We ran transition-state theory on r2SCAN+rVV10 on Mo(CO)6 adsorbed on a full inhibitor layer of butylamine (bound by BuNH2 → C4H10N* + ½ H2; 5.6 per nm²) on bare TiN(100) (1.78 nm² cell, gas at 10 Pa) (remark: not checked against measurements; its electronic state is in doubt; with estimated vibrations) and found that its log₁₀ of the equilibrium fractional surface coverage of the undissociated molecule at 250 °C, reactions excluded is -10.3. When RuO4 adsorbed on W(110), with half a layer of O in threefold hollows (2×1) (1.13 nm² cell, gas at 10 Pa) is calculated with transition-state theory on optB88-vdW//r2SCAN+rVV10 (remark: not checked against measurements; a bond of the adsorbed molecule is much longer than in the gas; includes a rearrangement of the surface), the log₁₀ of the equilibrium fractional surface coverage of the undissociated molecule at 250 °C, reactions excluded is 0.0.